First-principles data

Crystal	Symmetry	System	Functional	Adsorption energy of N2 by r2SCAN [eV]
TiSi15C16	P3m1	(10-10) surface	r2SCAN meta-GGA	-0.66